Computed values

bare Pt(111), surface Pt atom (bonded to H and 9 Pt, and to Si of the adsorbate; 0.2 Å above the adsorbate-free surface's top heavy atom) beside reacted SiH(NMe2)3 (split into C6H18N3Si (on Pt) and H (on Pt)), coverage 0.94 per nm² / r²SCAN ΔSCF on r²SCAN+rVV10 geometries (remark: its lab check passed, but had no case like this; other products may be lower) / core-level Pt 4f7/2 binding energy (from the Fermi level, calibrated to one measured line) 71.78 eV / core-level Pt 4f7/2 binding-energy shift (relative to the substrate's own line) 0.72 eV / initial-state part of the Pt 4f7/2 shift (relative to the substrate's own line) 0.14 eV / final-state (screening) part of the Pt 4f7/2 shift (relative to the substrate's own line) 0.58 eV